compound; space group; case; experiment; functional; remark; result
ordered CdSe0.4Te0.6 (010); #8; 4.6 Å thick layer; -; HSE06 hybrid DFT; -; ionization potential 6.1 eV
ordered In0.5Al0.5Sb; #160; Hg_{Al} center, 1 in every 7 substituted; -; SevenNet-0+D3(BJ) (machine-learned potential); -; substitution energy E_sub 0.3 eV
NaAgCl2; P4/mmm; (110) surface, 11.0 Å film; -; DFT (PBE); doubtful: it includes the strain energy of another functional's geometry; E_surf 0.1 J m⁻²
Sc2SeTe2; #166; sheet, 3-layer slab; -; DFT-LDA; -; density of states within about 0.2 eV of the Fermi energy 0.132 states/eV per atom
ordered Sn0.5Ge0.5Se; #11; sheet, 4-layer slab; -; DFT-LDA; -; CBM depth below vacuum 4.3 eV
AgLi2NbS4; #111; -; -; DFT (PBE); -; "GH 8.06 GPa; isotropic Young's modulus in the Voigt–Reuss–Hill (VRH) scheme 20.28 GPa; highest Gamma-point phonon wavenumber of the calculated cell 447.6 cm^-1; νH 0.259; polycrystalline longitudinal sound velocity 3.127 km s⁻¹; isotropic aggregate VS 1.784 km s⁻¹"
ordered Mg0.25Cd0.75Te; #156; -; -; PBE0@PBE; -; "calculated max. energy gap near EF 2.318 eV; calculated highest occupied to lowest unoccupied eigenvalue gap 2.318 eV"
Ge (0001); #194; 12.4 Å thick layer; Ge (Fd-3m): surface energy 1.06 J/m² ({111} implied); PET-OMAD-S (machine-learned potential); -; E_surf 0.4 J m⁻²
AlCu; P4/mmm; (110) surface, 11.8 Å film; -; DFT (PBEsol); -; density of states within about 0.2 eV of the Fermi energy 0.340 states/eV per atom
ordered W0.5Mo1.5N (100); #44; 6.3 Å thick layer; -; RPBE; doubtful: it includes the strain energy of another functional's geometry; E_surf 1.8 J m⁻²
Co3GeMo3Si2Sn; #6; -; -; PET-OMat-S (machine-learned potential); -; bulk modulus K 175 GPa
CdPb3SSeTe2; #1; -; -; DFT-LDA; doubtful: it includes the strain energy of another functional's geometry; ΔEf -0.4 eV/atom
AgBrGaN (11-20); #160; 5.0 Å thick layer; -; DFT (PBEsol); -; CBM depth below vacuum 4.8 eV
PbGeCSi; R3m; -; -; PET-OMat-S (machine-learned potential); without LO-TO splitting; highest Γ-point phonon frequency 701 cm^-1
tetragonal C2La (001); #139; 9.8 Å thick layer; -; DFT-LDA; -; density of states within about 0.2 eV of the Fermi energy 0.401 states/eV per atom
GaSb3Se4Te2; -; neutral V_{Sb} center (site 1 of 3) in a sheet, 20 atoms per supercell; -; r2SCAN meta-GGA; -; "vertical distance between the top and bottom atoms 6.641 angstrom; average outward relaxation of the first-neighbor shell around the defect -0.021 angstrom; maximum host-atom displacement Δr_max 0.257 angstrom"
ordered Al0.5Ga0.5As; #156; -; -; DFT (PBEsol); -; calculated direct band gap 0.706 eV
α-PbO2-type GeO2; Pbcn; (001) surface, 7.3 Å film; -; DFT (PBE); -; "avg. NN distance rNN 1.799 angstrom; geometric slab thickness excluding atomic radii 6.828 angstrom; minimum atomic pair distance r_min 1.763 angstrom"
xenotime-type AsLuO4; -; neutral V_{Lu} center, 48 atoms per supercell; -; HSE03; -; "calculated max. energy gap near EF 4.787 eV; calculated highest occupied to lowest unoccupied eigenvalue gap 0.179 eV; net spin magnetisation per cell 3 Bohr magnetons; highest spin magnetic moment among all atomic sites 0.309 Bohr magnetons"
Cu2Th; #191; Co_{Cu} center, 16.7% Co substitution; -; r2SCAN meta-GGA; -; density of states within about 0.4 eV of the Fermi energy 0.712 states/eV per atom
Ga2NAs; R3m; S substituting for N, 14.3% S; -; DFT (PBEsol); -; density of states within about 0.4 eV of the Fermi energy 0.196 states/eV per atom
Ba2Cu3LuO6; #123; neutral V_{Cu} center (4-fold site), 48-atom supercell, referenced to the pure elements; -; r2SCAN meta-GGA; doubtful; defect formation enthalpy ΔHf 1.1 eV
Ni2Si; #225; neutral Si_{i} center, 24 atoms per supercell; -; r2SCAN meta-GGA; -; density of states within about 0.4 eV of the Fermi energy 0.566 states/eV per atom
wurtzite AlP; #186; Sn_{Al} center, 5.56% Sn substitution; -; DFT-LDA; -; "unit-cell edge length a 3.862 angstrom; unit-cell parameter c 6.297 angstrom; average bond length at the dopant site (4 nearest neighbors) 2.526 angstrom; per-atom volume change ΔV/V0 1.222 %"